Calculated properties

When V3CAs [Cmcm] is calculated with r2SCAN meta-GGA, the electronic DOS at the Fermi energy is 0.66 per eV per atom.

When Ta2RhTe6 [C2/m] is calculated with r2SCAN+rVV10, the electronic DOS at the Fermi energy is 0.43 per eV per atom.

We ran r2SCAN meta-GGA on CaNi3Sn2 [P6_3/mmc] and found that its electronic DOS at the Fermi energy is 0.49 per eV per atom.

When Fe2CuAl2 [R-3m] is calculated with r2SCAN meta-GGA, the electronic DOS at the Fermi energy is 0.37 per eV per atom.

When Y2AuIn [Fm-3m] is calculated with r2SCAN meta-GGA, the electronic DOS at the Fermi energy is 0.51 per eV per atom.

We ran r2SCAN meta-GGA on NbIr3In2 [P4/mmm] and found that its electronic DOS at the Fermi energy is 0.51 per eV per atom.

We ran r2SCAN+rVV10 on CsGdAuTe3 [Cmcm] and found that its electronic DOS at the Fermi energy is 0.49 per eV per atom.

We ran r2SCAN meta-GGA on Ti6InC [R-3] and found that its electronic DOS at the Fermi energy is 0.70 per eV per atom.